DFT results

RPBE//rev-vdW-DF2 gives c-[CCHCHCHCH]* + O* → c-[CCCHCHCH]* + OH* on Mo(110) an Ea relative to separately adsorbed reactants of 1.22 eV.
RPBE//rev-vdW-DF2 gives the reaction Ru(CH2CHCHCH2)(PhEt)* + O* → Ru(CH2CHCHCH)(PhEt)* + OH* on Ru(10-15) (PhEt: ethylbenzene) (remark: a lower path, on which other bonds change too, may exist; a much lower path may exist; further bonds break past the saddle) an Ea relative to separately adsorbed reactants of 2.58 eV.